Calculated properties

formula & space group & theory & formation energy [eV per atom] \\
\hline
cubic K2NaAgF6 & Fm-3m, no. 225 & DFT (r2SCAN) & -2.35 \\